Computed values

[r2SCAN+rVV10] a single Cu adatom at a B step (with a triangular microfacet), with Ag in every second site of its edge, of Cu(111) (remark: this method missed its lab check on metal adatoms; the adatom is metastable, as it's lower once it enters or rearranges the surface; the added element's arrangement is assumed): adsorption energy at the step's foot, from the free atom (negative if bound) = -3.803 eV